Computed values

compound & space group & theory & magnetic moment [μB/atom] \\
\hline
Be₄Al & I4/m & DFT-r2SCAN & 0.00 \\